DFT results

a-Si3N4 slab terminated by NH2 (4.3 nm⁻²) and NH (4.3 nm⁻²), reaction Mo(CO)6 → Mo(CO)5* + CO at a full inhibitor layer of butanal (bound by butanal → C4H8O*; 0.9 per nm²), 1.16 nm² periodic slab, gas held at 10 Pa by transition-state theory on optB88-vdW//r2SCAN+rVV10 (remark: not checked against measurements; its edge-sharing tetrahedra may be unusually reactive; one patch of a glass that a learned potential made; the slab has a lower form; with estimated vibrations) => log10 of the net turnover frequency in s⁻¹ at 150 °C, neglecting competing reactions -5.3, log10 of the net turnover frequency in s⁻¹ at 250 °C, neglecting competing reactions -4.3, log10 of the net turnover frequency in s⁻¹ at 350 °C, neglecting competing reactions -3.7
amorphous SiO2 with 4.1 OH per nm², reaction O-H* + WF6 → O-WF5* + HF at a full inhibitor layer of acetic acid (bound by AcOH + OH* → C2H3O2* + H2O; 3.4 per nm²), 1.45 nm² cell, gas at 10 Pa by transition-state theory on optB88-vdW//r2SCAN+rVV10 (remark: not checked against measurements; one patch of a glass that a learned potential made; the slab has a lower form; with estimated vibrations) => log10 of the net turnover frequency in s⁻¹ at 250 °C, neglecting competing reactions -14.6, log10 of the net turnover frequency in s⁻¹ at 400 °C, neglecting competing reactions -11.6, log10 of the net turnover frequency in s⁻¹ at 550 °C, neglecting competing reactions -9.7
clean ruthenium (0001) surface, reaction Hf(NMe2)4 → Hf(NMe2)3* + NMe2* (Hf(NMe2)4 = tetrakis(dimethylamido)hafnium) at a full inhibitor layer of HCOOH (bound by HCOOH → CHO2* + ½ H2; 7.6 per nm²), less one molecule per cell,, 1.57 nm² periodic slab, gas held at 10 Pa by transition-state theory on optB88-vdW//r2SCAN+rVV10 (remark: not checked against measurements; the inhibitors move aside, over an unknown barrier; the product can fall back, so it assumes a further step that takes 1 s; with estimated vibrations) => log10 of the net turnover frequency in s⁻¹ at 150 °C, neglecting competing reactions -10.0, log10 of the net turnover frequency in s⁻¹ at 250 °C, neglecting competing reactions -11.2, log10 of the net turnover frequency in s⁻¹ at 350 °C, neglecting competing reactions -12.6
AlN(0001) surface terminated by NH2 on three quarters of the top Al and by NH3 on the remaining quarter, reaction N-H* + Ru(EtCp)(NC4H4) → N-Ru(NC4H4)* + EtCpH (Ru(EtCp)(NC4H4) = (ethylcyclopentadienyl)(pyrrolyl)ruthenium), 1.00 nm² periodic slab, gas held at 10 Pa by transition-state theory on optB88-vdW//r2SCAN+rVV10 (remark: r2SCAN+rVV10 missed its lab check on sticking probabilities; a higher saddle may lie on the way; a lower path may exist; a structure isn't fully relaxed; crowded by its periodic images; the polar slab has an unscreened field; with estimated vibrations) => log10 of the net turnover frequency in s⁻¹ at 150 °C, neglecting competing reactions -18.4, log10 of the net turnover frequency in s⁻¹ at 250 °C, neglecting competing reactions -14.9, log10 of the net turnover frequency in s⁻¹ at 350 °C, neglecting competing reactions -12.5, log10 of the net turnover frequency in s⁻¹ at 450 °C, neglecting competing reactions -10.9
bare TiN(100), reaction Ru(EtCp)(dmpd) → C14H19Ru* + H* (by C-H scission, with the H going to the surface's N; Ru(EtCp)(dmpd) = (2,4-dimethylpentadienyl)(ethylcyclopentadienyl)ruthenium), 1.16 nm² cell, gas at 10 Pa by transition-state theory on optB88-vdW//r2SCAN+rVV10 (remark: r2SCAN+rVV10 missed its lab check on sticking probabilities; the product can fall back, so it assumes a further step that takes 1 s; with estimated vibrations) => log10 of the net turnover frequency in s⁻¹ at 150 °C, neglecting competing reactions -10.3, log10 of the net turnover frequency in s⁻¹ at 250 °C, neglecting competing reactions -10.9, log10 of the net turnover frequency in s⁻¹ at 350 °C, neglecting competing reactions -11.3, log10 of the net turnover frequency in s⁻¹ at 450 °C, neglecting competing reactions -11.6
bare Cu(111), reaction [C4H9O3P]H* + RuO4 → [C4H9O3P]RuO3(OH)* at a full inhibitor layer of butylphosphonic acid (bound by BuPO3H2 → PC4H10O3* + ½ H2; 5.4 per nm²), less one molecule per cell,, 1.48 nm² cell, gas at 10 Pa by transition-state theory on rev-vdW-DF2//r2SCAN+rVV10 (remark: not checked against measurements; from a constrained structure, not a true saddle; its electronic state is in doubt; the adsorbed precursor is ionized, so this holds only at about one per cell; the rate leaves out the wait in a deeper state, so may be far too fast; the reference layer relaxed to a lower form; the top may be a constrained point on the way into the layer; with estimated vibrations) => log10 of the net turnover frequency in s⁻¹ at 150 °C, neglecting competing reactions -3.5, log10 of the net turnover frequency in s⁻¹ at 250 °C, neglecting competing reactions -3.1, log10 of the net turnover frequency in s⁻¹ at 350 °C, neglecting competing reactions -4.3
amorphous HfO2 with 6.7 OH per nm², reaction Ru(tmm)(CO)3 → Ru(tmm)(CO)2* + CO (Ru(tmm)(CO)3 = tricarbonyl(trimethylenemethane)ruthenium) at a full inhibitor layer of aniline (bound by aniline + OH* → C6H6N* + H2O; 4.2 per nm²), less one molecule per cell,, 1.19 nm² cell, gas at 10 Pa by transition-state theory on r2SCAN+rVV10 (remark: not checked against measurements; from a constrained structure, not a true saddle; one patch of a glass that a learned potential made; with estimated vibrations) => log10 of the net turnover frequency in s⁻¹ at 150 °C, neglecting competing reactions -23.1, log10 of the net turnover frequency in s⁻¹ at 250 °C, neglecting competing reactions -18.8, log10 of the net turnover frequency in s⁻¹ at 350 °C, neglecting competing reactions -15.8
clean tungsten (110) surface, reaction Ru(EtCp)2 → C14H17Ru* + H* (by C-H scission; Ru(EtCp)2 = bis(ethylcyclopentadienyl)ruthenium) at a full inhibitor layer of acetylacetone (enol) (bound by Hacac → C5H7O2* + ½ H2; 2.7 per nm²), 1.48 nm² periodic slab, gas held at 10 Pa by transition-state theory on rev-vdW-DF2//r2SCAN+rVV10 (remark: not checked against measurements; an unconfirmed saddle; assumes that the H is carried off; with estimated vibrations) => log10 of the net turnover frequency in s⁻¹ at 150 °C, neglecting competing reactions -14.7, log10 of the net turnover frequency in s⁻¹ at 250 °C, neglecting competing reactions -12.2, log10 of the net turnover frequency in s⁻¹ at 350 °C, neglecting competing reactions -10.5